Calculated properties

Q: What does EV93 give for La3InSn3 intermetallic in C2/m?
A: The N(E) within ~0.4 eV of EF is 0.702 states/eV per atom.

Task: estimate the LAK result for Pd_{Mg}^× (site 1 of 3) in magnesium palladium antimonide (Mg2Pd3Sb) in P-3m1 (36-atom simulation cell).
Answer: N(E) within ~0.4 eV of EF 0.354 states/eV per atom

Task: estimate the PBEsol+D3(BJ) result for NaCl-type scandium monosulphide.
Answer: N(E) within ~0.4 eV of EF 0.483 states/eV per atom

Q: What does DFT-LDA give for B_{C} in chromium gallium carbide MAX phase in P63/mmc (25% B doping)?
A: The N(E) within ~0.4 eV of EF is 0.888 states/eV per atom, the total spin magnetic moment of the cell is 0.000 μB, the highest spin moment of any atom is 0.000 μB and the electron spin polarization in an energy window around EF is 1.31 %.